formula, symmetry, system, theory, result
palladium tin antimonide Pd6SnSb2, #189, "neutral palladium-site vacancy (VPd) (12-fold site), 27-atom simulation cell", r²SCAN, mean outward relaxation of the nearest neighbours around the defect -0.036 Å; maximum host-atom displacement 0.096 Å
TaMoReSe6, -, "Br substituting for Se (next to 1 Mo and 2 Re) in a sheet, 1 in 18", HSE06, a-axis lattice constant 3.336 Å; b 17.16 Å; vertical distance between the top and bottom atoms 3.352 Å; average distance from the dopant site to its 3 nearest neighbors 2.582 Å; relative variation of the area per atom 0.911 %